DFT results

According to PET-MAD-S 1.6 (machine-learned potential), LaPd₂Au₂Ag in Imm2 has a highest Γ-point phonon frequency of the simulation cell of 223.8 1/cm.